Within diffusion Monte Carlo on cohesion (with LDA's fixed nodes, against r2SCAN), Rb2K5O2Br3 (space group I4/mmm) is found to have a diffusion Monte Carlo correction to the cohesive energy of 0.04 eV per atom.
Sr3Si2As4 (space group C2/c) was studied in diffusion Monte Carlo on cohesion (with LDA's fixed nodes, against r2SCAN+rVV10), where its diffusion Monte Carlo correction to the cohesive energy equals -0.25 eV per atom.
MgZr2O5 (space group Cmcm) was studied in diffusion Monte Carlo on cohesion (with LDA's fixed nodes, against r2SCAN), where its diffusion Monte Carlo correction to the cohesive energy equals 0.05 eV per atom.
ditellurium pentoxide (space group P2_1) was studied in diffusion Monte Carlo on cohesion (with LDA's fixed nodes, against r2SCAN), where its diffusion Monte Carlo correction to the cohesive energy equals -0.27 eV per atom.
MgBe2Te3 (space group Cc) was studied in diffusion Monte Carlo on cohesion (with LDA's fixed nodes, against r2SCAN+rVV10), where its diffusion Monte Carlo correction to the cohesive energy equals -0.20 eV per atom.
calcite-type ScBO3 (space group R-3c) was studied in diffusion Monte Carlo on cohesion (with LDA's fixed nodes, against r2SCAN), where its diffusion Monte Carlo correction to the cohesive energy equals -0.03 eV per atom.
BaMg2Se3 (space group Immm) was studied in diffusion Monte Carlo on cohesion (with LDA's fixed nodes, against r2SCAN+rVV10), where its diffusion Monte Carlo correction to the cohesive energy equals -0.15 eV per atom.
Within diffusion Monte Carlo on cohesion (with LDA's fixed nodes, against r2SCAN), β-silicon nitride is found to have a diffusion Monte Carlo correction to the cohesive energy of 0.10 eV per atom.
Within diffusion Monte Carlo on cohesion (with LDA's fixed nodes, against r2SCAN+rVV10), SrMg2N2 (space group P-3m1) is found to have a diffusion Monte Carlo correction to the cohesive energy of -0.25 eV per atom.
Ba2Mg3H10 (space group C2/m) was studied in diffusion Monte Carlo on cohesion (with LDA's fixed nodes, against r2SCAN), where its diffusion Monte Carlo correction to the cohesive energy equals -0.06 eV per atom.
Ba2SrSeO6 (space group Fm-3m) was studied in diffusion Monte Carlo on cohesion (with LDA's fixed nodes, against r2SCAN+rVV10), where its diffusion Monte Carlo correction to the cohesive energy equals -0.36 eV per atom.
Within diffusion Monte Carlo on cohesion (with LDA's fixed nodes, against r2SCAN), magnesium tetraboride (space group Pnma) is found to have a diffusion Monte Carlo correction to the cohesive energy of -0.22 eV per atom.
Ba3Si4P6 (space group P21/m) was studied in diffusion Monte Carlo on cohesion (with LDA's fixed nodes, against r2SCAN), where its diffusion Monte Carlo correction to the cohesive energy equals -0.10 eV per atom.
Sr3CaO4 (space group Pm-3m) was studied in diffusion Monte Carlo on cohesion (with LDA's fixed nodes, against r2SCAN), where its diffusion Monte Carlo correction to the cohesive energy equals -0.15 eV per atom.
Within diffusion Monte Carlo on cohesion (with LDA's fixed nodes, against r2SCAN), CaB2C2 (space group I4/mcm) is found to have a diffusion Monte Carlo correction to the cohesive energy of -0.14 eV per atom.
Sb4Se3S3 (space group Pmc2_1) was studied in diffusion Monte Carlo on cohesion (with LDA's fixed nodes, against r2SCAN+rVV10), where its diffusion Monte Carlo correction to the cohesive energy equals -0.17 eV per atom.
Within diffusion Monte Carlo on cohesion (with LDA's fixed nodes, against r2SCAN+rVV10), Ba2OTe (space group P4/nmm) is found to have a diffusion Monte Carlo correction to the cohesive energy of -0.30 eV per atom.
Mg5Se4S (space group Immm) was studied in diffusion Monte Carlo on cohesion (with LDA's fixed nodes, against r2SCAN), where its diffusion Monte Carlo correction to the cohesive energy equals -0.04 eV per atom.
CaC5H2O4N2·H2O (space group P2_1/c) was studied in diffusion Monte Carlo on cohesion (with LDA's fixed nodes, against r2SCAN), where its diffusion Monte Carlo correction to the cohesive energy equals -0.09 eV per atom.
Within diffusion Monte Carlo on cohesion (with LDA's fixed nodes, against r2SCAN), Sr2H3I (space group P-3m1) is found to have a diffusion Monte Carlo correction to the cohesive energy of 0.03 eV per atom.
chalcopyrite-type LiPN2 was studied in diffusion Monte Carlo on cohesion (with LDA's fixed nodes, against r2SCAN), where its diffusion Monte Carlo correction to the cohesive energy equals 0.04 eV per atom.
Ca3SbP (space group Pm-3m) was studied in diffusion Monte Carlo on cohesion (with LDA's fixed nodes, against r2SCAN+rVV10), where its diffusion Monte Carlo correction to the cohesive energy equals -0.35 eV per atom.
Within diffusion Monte Carlo on cohesion (with LDA's fixed nodes, against r2SCAN), KSr4(BO3)3 (space group Ama2) is found to have a diffusion Monte Carlo correction to the cohesive energy of -0.08 eV per atom.
Al2AsP (space group P-4m2) was studied in diffusion Monte Carlo on cohesion (with LDA's fixed nodes, against r2SCAN+rVV10), where its diffusion Monte Carlo correction to the cohesive energy equals -0.18 eV per atom.